Simulation summary

- hydroxylated α-quartz SiO$_2$(0001) (9.7 geminal silanols/nm²), etch step (*O)2Si(OH)2 + H2O(g) + H2O(g) → (*O)Si(OH)3 + *OH + H2O(g) (H2O breaking the Si-O back bond, with a second H2O as the proton's relay), cell area 1.44 nm²: r²SCAN+rVV10 (remark: not checked against measurements; a better way to the gas may need less) desorption energy of the gaseous product 0.66 eV